| Compound | Space group | experiment | Method | Remark | Result |
|---|---|---|---|---|---|
| MnCa$_{5}$Se$_{6}$ | C2/m, No. 12 | - | HSE | - | theoretical lowest direct bandgap 3.20 eV |
| C20H10CoN12 | P-1 | - | HSE | - | theoretical lowest direct bandgap 3.56 eV |
| Pu$_{3}$BaK$_{2}$O$_{12}$ | P$\bar{1}$, No. 2 | - | HSE | - | theoretical lowest direct bandgap 2.78 eV |
| Tm3CuSiS7 | P63 | - | HSE | 4f levels left out | theoretical lowest direct bandgap 3.20 eV |
| Pt$_{3}$Pb$_{2}$O$_{8}$ | C2/m, No. 12 | - | HSE | - | theoretical lowest direct bandgap 2.42 eV; theoretical band gap in the presence of spin-orbit coupling 2.09 eV; theoretical direct band gap with SOC 2.49 eV |
| ZnInCrSe4 | Imma | - | HSE | - | theoretical lowest direct bandgap 1.74 eV |
| BeCa$_{2}$P$_{2}$ | Cmc2$_{1}$, No. 36 | - | HSE | - | theoretical lowest direct bandgap 1.60 eV; theoretical band gap in the presence of spin-orbit coupling 0.44 eV |
| IrScO$_{4}$ | P2$_{1}$/c, No. 14 | - | HSE | - | theoretical lowest direct bandgap 1.32 eV |
| NpCsO$_{4}$ | P4/mmm, No. 123 | - | HSE | - | theoretical lowest direct bandgap 2.57 eV; theoretical band gap in the presence of spin-orbit coupling 1.67 eV; theoretical direct band gap with SOC 2.17 eV |
| BaAsH | P2$_{1}$/m, No. 11 | - | r2SCAN+rVV10 | - | theoretical lowest direct bandgap 0.87 eV |
| Ti$_{3}$FeBi$_{5}$O$_{15}$ | P2$_{1}$, No. 4 | Ti3FeBi5O15 (Aurivillius, Cmc21): band gap 2.1 eV (nanostructured, hydrothermal); Ti3FeBi5O15 (Aurivillius, Cmc21): optical gap 3.3 eV (298 K, direct allowed transition, approximate, polycrystalline film, optical) | r2SCAN+U | - | theoretical lowest direct bandgap 2.59 eV; theoretical band gap in the presence of spin-orbit coupling 2.41 eV |
| MgLaRbTe$_{3}$ | Cmcm, No. 63 | - | HSE | - | theoretical lowest direct bandgap 2.61 eV; theoretical band gap in the presence of spin-orbit coupling 2.24 eV; theoretical direct band gap with SOC 2.36 eV |